α-cristobalite SiO2(101) with 4.9 single silanols per nm², band of the O-H stretch of weakly hydrogen-bonded OH bonded to Si (the higher in wavenumber of 2 such; one mode per cell) at the reacting site before the step Hf-O-H* + ZrCl4 → Hf-O-ZrCl3* + HCl (earlier: HfCl4 binds at O-H and loses Cl as HCl, then H2O replaces the grafted group's Cl with OH, releasing HCl (three times)), 1.6 nm² cell | PBEsol (remark: not checked against measurements) | IR intensity per cell with the field normal to the surface 12 km/mol
clean Si(001)-2×1, band of the antisymmetric Si-C stretch of C bonded to four Si (mixed with the motion of the slab's own bonds; twist of SiH2 bonded to C and Si; one mode per cell) at the reacting site after the step Si2H6(g) → Si2H5* + H* (at the two atoms of one dimer (bare Si and bare C)), 2.4 nm² cell | PBEsol (remark: not checked against measurements; the product may have lower forms; less sure, as it couples to atoms that were held; rough, from few k-points) | sum of the two in-plane components of the infrared intensity per cell 350 km/mol